According to r2SCAN+rVV10, a shorted capacitor of wurtzite Al0.67Sc0.33N (0001) on Pt(111) and under Nb-ended NbN(111) (8 cation planes thick, ordered alloy with zigzag chains of the rarer cation, fcc Pt and rock-salt NbN strained to fit the film, abrupt single-domain model, polarized toward the top interface) (remark: not checked against measurements; the top electrode is strained by up to 5.0%; a band edge is near the Fermi level in r2SCAN+rVV10, so carriers may spill into the film) has a bulk-normalized out-of-plane polarization at the film's midplane of 90 %.

According to r2SCAN+rVV10, a ferroelectric Pca2_1 Hf$_{0.5}$Zr$_{0.5}$O$_{2}$(111) film sandwiched between Ru(0001) electrodes under short-circuit conditions (N = 6 cation planes, ordered solid solution, hcp Ru coherently strained to the film, abrupt single-domain slab, P measured from cubic Fm-3m fluorite, one monolayer of W in place of the top electrode's first plane, polarized toward the top interface) (remark: not checked against measurements; the film became distorted at an interface) has a bulk-normalized out-of-plane polarization at the film's midplane of 82 %.